formula  case  theory  remark  ΔEB(O 1s, initial state) with respect to the pristine-film O average [eV]  change in the atom's initial-state O 1s binding energy on introducing the defect [eV]
a-In-Zn-O (cation ratio In:Zn = 5:1)  O atom (bonded to 4 In; 3.09 Å from the defect) at an O vacancy holding one H (charge +1; as H on metal; the missing O was bonded to 3 In and 1 Zn; nearest metals In at 2.1 Å, In at 2.2 Å, In at 2.6 Å, Zn at 3.3 Å and In at 3.4 Å)  DFT (r2SCAN)  not checked against measurements; a learned potential made the glass; without the cell's charged background, about 0.2 eV higher per unit of positive charge; with the core hole its sign may differ  -0.17  0.08
amorphous In-Ga-Zn oxide (In:Ga:Zn = 2:1:3)  O atom (bonded to 3 In; 3.41 Å from the defect) at an O vacancy holding one H (charge -1; as H on metal; the missing O was bonded to 2 In and 2 Zn; nearest metals Zn at 1.8 Å, Zn at 1.9 Å, In at 2.4 Å, In at 3.1 Å and Zn at 3.5 Å)  DFT (r2SCAN)  not checked against measurements; a learned potential made the glass; the structure isn't a minimum in HSE06; it may ionize in a larger cell; metals trap two of the electrons, and in HSE06 such forms are almost never as stable as charge +1; without the cell's charged background, about 0.2 eV higher per unit of positive charge; with the core hole its sign may differ  -0.50  -0.30
a-In-Ga-O (cation ratio In:Ga = 1:2)  O atom (bonded to 1 In and 2 Ga; 2.86 Å from the defect) at an O vacancy holding one H (charge +1; as H on metal; the missing O was bonded to 1 In and 2 Ga; nearest metals Ga at 1.9 Å, In at 2.2 Å, Ga at 2.3 Å, Ga at 3.1 Å and Ga at 3.7 Å)  DFT (r2SCAN)  not checked against measurements; a learned potential made the glass; without the cell's charged background, about 0.2 eV higher per unit of positive charge; with the core hole its sign may differ  0.31  0.04
a-In-Zn-O (cation ratio In:Zn = 1:5)  O atom (bonded to 2 In and 2 Zn; 3.03 Å from the defect) at an O vacancy (charge +2; the missing O was bonded to 4 Zn; nearest metals Zn at 2.2 Å, Zn at 2.2 Å, Zn at 2.3 Å, Zn at 2.6 Å and In at 2.9 Å)  DFT (r2SCAN)  not checked against measurements; a learned potential made the glass; without the cell's charged background, about 0.2 eV higher per unit of positive charge; with the core hole its sign may differ  0.01  0.06
amorphous Ga₂O₃ (a-Ga₂O₃)  O atom (bonded to 3 Ga; 3.33 Å from the defect) (the higher in shift of 2 such) at an O vacancy holding one H (charge +1; as H on metal; the missing O was bonded to 3 Ga; nearest metals Ga at 1.8 Å, Ga at 2.1 Å, Ga at 2.4 Å, Ga at 3.2 Å and Ga at 3.5 Å)  DFT (r2SCAN)  not checked against measurements; a learned potential made the glass; without the cell's charged background, about 0.2 eV higher per unit of positive charge; with the core hole its sign may differ  0.28  -0.02
a-Ga-Zn-O (cation ratio Ga:Zn = 1:5)  O atom (bonded to 4 Zn; 3.39 Å from the defect) at an O vacancy (charge +2; the missing O was bonded to 1 Ga and 3 Zn; nearest metals Zn at 1.8 Å, Zn at 2.1 Å, Zn at 2.3 Å, Ga at 2.5 Å and Zn at 3.2 Å)  DFT (r2SCAN)  not checked against measurements; a learned potential made the glass; without the cell's charged background, about 0.2 eV higher per unit of positive charge; with the core hole its sign may differ  0.14  -0.05
a-In-Zn-O (cation ratio In:Zn = 1:2)  O atom (bonded to 3 In and 1 Zn; to 2 In and 2 Zn without the defect; 1.91 Å from the defect) at an O vacancy holding two H (charge +2; as one H on metal and a hydroxyl; the missing O was bonded to 1 In and 3 Zn; nearest metals Zn at 1.7 Å, In at 1.9 Å, Zn at 2.2 Å, Zn at 2.7 Å and In at 3.3 Å)  DFT (r2SCAN)  not checked against measurements; a learned potential made the glass; without the cell's charged background, about 0.2 eV higher per unit of positive charge; with the core hole its sign may differ  0.18  0.30
a-InGaZnO (In:Ga:Zn = 5:1:6)  O atom (bonded to 2 In and 2 Zn; 2.91 Å from the defect) at interstitial H (charge +1; as a hydroxyl; nearest metals Ga at 2.4 Å, In at 2.6 Å, Zn at 2.9 Å, In at 3.1 Å and In at 3.2 Å)  DFT (r2SCAN)  not checked against measurements; a learned potential made the glass; without the cell's charged background, about 0.2 eV higher per unit of positive charge; with the core hole its sign may differ  -0.14  -0.17
a-Ga-Zn-O (cation ratio Ga:Zn = 5:1)  O atom (bonded to 3 Ga; 3.38 Å from the defect) at an O vacancy (charge +2; the missing O was bonded to 2 Ga and 1 Zn; nearest metals Zn at 2.1 Å, Ga at 2.4 Å, Ga at 2.6 Å, Ga at 2.9 Å and Ga at 3.2 Å)  DFT (r2SCAN)  not checked against measurements; a learned potential made the glass; without the cell's charged background, about 0.2 eV higher per unit of positive charge; with the core hole its sign may differ  0.49  0.19
amorphous In₂O₃ (a-In₂O₃)  O atom (bonded to 3 In; 3.79 Å from the defect) at interstitial H (charge -1; as H on metal; nearest metals In at 1.8 Å, In at 2.0 Å, In at 2.9 Å, In at 3.1 Å and In at 3.1 Å)  DFT (r2SCAN)  not checked against measurements; a learned potential made the glass; usually not the lowest form at this charge; includes a lasting rearrangement of the glass; without the cell's charged background, about 0.2 eV higher per unit of positive charge; with the core hole its sign may differ  -0.20  -0.23
amorphous In-Ga-Zn oxide (In:Ga:Zn = 4:1:1)  O atom (bonded to 1 In and 3 Zn; 3.80 Å from the defect) at interstitial H (charge -1; as a hydroxyl; nearest metals Zn at 2.5 Å, In at 2.5 Å, In at 2.7 Å, In at 2.8 Å and In at 3.0 Å)  DFT (r2SCAN)  not checked against measurements; a learned potential made the glass; metals trap two of the electrons, and in HSE06 such forms are almost never as stable as charge +1; includes a lasting rearrangement of the glass; without the cell's charged background, about 0.2 eV higher per unit of positive charge; with the core hole its sign may differ  -0.04  0.20
a-InGaZnO (In:Ga:Zn = 2:3:1)  O atom (bonded to 2 Ga and 1 Zn; 3.93 Å from the defect) at interstitial H (charge -1; as a hydroxyl; nearest metals Ga at 2.6 Å, Ga at 2.6 Å, Ga at 2.8 Å, Ga at 3.4 Å and Zn at 3.4 Å)  DFT (r2SCAN)  not checked against measurements; a learned potential made the glass; it may ionize in a larger cell; metals trap two of the electrons, and in HSE06 such forms are almost never as stable as charge +1; without the cell's charged background, about 0.2 eV higher per unit of positive charge; with the core hole its sign may differ  0.04  -0.06
a-InGaZnO (In:Ga:Zn = 1:4:1)  O atom (bonded to 2 Ga and 1 Zn; 3.23 Å from the defect) at an O vacancy holding two H (charge +2; as one H on metal and a hydroxyl; the missing O was bonded to 3 Ga and 1 Zn; nearest metals Ga at 1.8 Å, Ga at 2.0 Å, Ga at 2.4 Å, Zn at 2.7 Å and Ga at 3.5 Å)  DFT (r2SCAN)  not checked against measurements; a learned potential made the glass; without the cell's charged background, about 0.2 eV higher per unit of positive charge; with the core hole its sign may differ  -0.14  0.47
a-Ga-Zn-O (cation ratio Ga:Zn = 1:2)  O atom (bonded to 1 Ga and 2 Zn; to 1 Ga and 3 Zn without the defect; 2.60 Å from the defect) at an O vacancy holding one H (charge -1; as H on metal; the missing O was bonded to 4 Zn; nearest metals Zn at 1.7 Å, Zn at 2.0 Å, Zn at 2.3 Å, Zn at 2.7 Å and Zn at 3.3 Å)  DFT (r2SCAN)  not checked against measurements; a learned potential made the glass; it may ionize in a larger cell; metals trap two of the electrons, and in HSE06 such forms are almost never as stable as charge +1; includes a lasting rearrangement of the glass; without the cell's charged background, about 0.2 eV higher per unit of positive charge; with the core hole its sign may differ  0.06  0.02
a-In-Ga-O (cation ratio In:Ga = 1:1)  O atom (neighbours Ga at 1.87 Å (which has 4 O), In at 2.00 Å (4 O), In at 2.25 Å (5 O); 2.16 Å from the defect) at an O vacancy (charge +2; the missing O was bonded to 3 In and 1 Ga; nearest metals In at 2.3 Å, Ga at 2.4 Å, In at 2.6 Å, In at 2.8 Å and In at 3.8 Å)  DFT (r2SCAN)  not checked against measurements; a learned potential made the glass; without the cell's charged background, about 0.2 eV higher per unit of positive charge; with the core hole its sign may differ  0.70  0.83
amorphous In-Ga-Zn oxide (In:Ga:Zn = 1:3:2)  O atom (bonded to 1 Ga and 3 Zn; to 4 Zn without the defect; 3.61 Å from the defect) at interstitial H (charge -1; as a hydroxyl; nearest metals Zn at 2.7 Å, Ga at 2.7 Å, Ga at 2.9 Å, In at 2.9 Å and Ga at 3.2 Å)  DFT (r2SCAN)  not checked against measurements; a learned potential made the glass; metals trap two of the electrons, and in HSE06 such forms are almost never as stable as charge +1; without the cell's charged background, about 0.2 eV higher per unit of positive charge; with the core hole its sign may differ  -0.40  0.26
amorphous In-Ga oxide (In:Ga = 2:1)  O atom (bonded to 3 In; 3.93 Å from the defect) at an O vacancy holding one H (charge +1; as H on metal; the missing O was bonded to 1 In and 2 Ga; nearest metals Ga at 1.9 Å, Ga at 2.5 Å, In at 2.6 Å, In at 2.9 Å and Ga at 3.6 Å)  DFT (r2SCAN)  not checked against measurements; a learned potential made the glass; without the cell's charged background, about 0.2 eV higher per unit of positive charge; with the core hole its sign may differ  0.22  0.04
a-Ga-Zn-O (cation ratio Ga:Zn = 1:1)  O atom (bonded to 3 Ga; 2.94 Å from the defect) at interstitial H (charge +1; as a hydroxyl; nearest metals Zn at 2.3 Å, Ga at 2.6 Å, Ga at 2.6 Å, Zn at 2.6 Å and Zn at 2.7 Å)  DFT (r2SCAN)  not checked against measurements; a learned potential made the glass; without the cell's charged background, about 0.2 eV higher per unit of positive charge; with the core hole its sign may differ  0.57  0.10
a-In-Zn-O (cation ratio In:Zn = 1:3)  O atom (bonded to 2 In and 2 Zn; 3.81 Å from the defect) at an O vacancy with one H 2.1 Å away (charge -1; as H on metal; the missing O was bonded to 2 In and 2 Zn; the metals nearest to the vacant site are Zn at 1.7 Å, In at 2.0 Å, Zn at 2.3 Å, In at 2.6 Å and Zn at 2.6 Å)  DFT (r2SCAN)  not checked against measurements; a learned potential made the glass; it may ionize in a larger cell; metals trap two of the electrons, and in HSE06 such forms are almost never as stable as charge +1; without the cell's charged background, about 0.2 eV higher per unit of positive charge; with the core hole its sign may differ  -0.11  -0.02
a-InGaZnO (In:Ga:Zn = 3:2:1)  O atom (bonded to 2 In and 1 Ga; 3.13 Å from the defect) at an O vacancy (charge 0; the missing O was bonded to 2 In and 2 Ga; nearest metals Ga at 1.7 Å, Ga at 1.8 Å, In at 2.0 Å, In at 2.4 Å and In at 3.5 Å)  DFT (r2SCAN)  not checked against measurements; a learned potential made the glass; includes a lasting rearrangement of the glass; with the core hole its sign may differ  -0.10  -0.14
amorphous In-Zn oxide (In:Zn = 1:1)  O atom (bonded to 1 In and 3 Zn; 3.37 Å from the defect) at interstitial H (charge +1; as a hydroxyl; nearest metals Zn at 2.5 Å, In at 2.6 Å, In at 2.6 Å, In at 2.7 Å and In at 3.1 Å)  DFT (r2SCAN)  not checked against measurements; a learned potential made the glass; includes a lasting rearrangement of the glass; without the cell's charged background, about 0.2 eV higher per unit of positive charge; with the core hole its sign may differ  0.11  -0.09
InGaZnO₄ (amorphous, low density, 4.75 g/cm³)  O atom (bonded to 1 In, 1 Ga and 1 Zn; 3.79 Å from the defect) at an O vacancy with one H 4.1 Å away (charge +1; as H on metal; the missing O was bonded to 2 Ga and 1 Zn; the metals nearest to the vacant site are Zn at 2.0 Å, Ga at 2.5 Å, Ga at 3.3 Å, In at 3.6 Å and In at 3.7 Å)  DFT (r2SCAN)  not checked against measurements; a learned potential made the glass; includes a lasting rearrangement of the glass; without the cell's charged background, about 0.2 eV higher per unit of positive charge; with the core hole its sign may differ  -0.40  -0.31
a-InGaZnO (In:Ga:Zn = 1:2:1)  O atom (bonded to 2 In, 1 Ga and 1 Zn; to 2 In and 1 Ga without the defect; 2.66 Å from the defect) at interstitial H (charge -1; as H on metal; nearest metals Zn at 1.7 Å, Ga at 1.9 Å, Zn at 2.4 Å, Ga at 2.5 Å and In at 3.4 Å)  DFT (r2SCAN)  not checked against measurements; a learned potential made the glass; usually not the lowest form at this charge; without the cell's charged background, about 0.2 eV higher per unit of positive charge; with the core hole its sign may differ  0.18  0.22
a-In-Ga-O (cation ratio In:Ga = 3:1)  O atom (of a hydroxyl; neighbours Ga at 1.99 Å (which has 6 O), In at 2.13 Å (4 O); H at 0.987 Å; 0.99 Å from the defect) at interstitial H (charge -1; as a hydroxyl; nearest metals Ga at 2.7 Å, Ga at 2.7 Å, In at 2.8 Å, In at 2.8 Å and Ga at 3.2 Å)  DFT (r2SCAN)  not checked against measurements; a learned potential made the glass; metals trap two of the electrons, and in HSE06 such forms are almost never as stable as charge +1; includes a lasting rearrangement of the glass; without the cell's charged background, about 0.2 eV higher per unit of positive charge; with the core hole its sign may differ  -0.35  0.09